Simulation summary

compound	system	theory	remark	¹⁷⁷Hf A-tensor eigenvalue of smallest magnitude [MHz]	hafnium-177 hyperfine interaction tensor eigenvalue with the middle absolute value [MHz]	largest-magnitude principal value of the ¹⁷⁷Hf hyperfine tensor [MHz]
monoclinic hafnium oxide	Li(Hf) center, charge -2, spin 1/2, about C1 symmetry, nucleus: Hf with 7 O at 2.03 to 2.22 Å, 2.14 Å from the atom with the most spin	DFT-HSE06	this charge is never the stable one; the isotropic part lacks core polarization	-20.3	-20.8	-23.2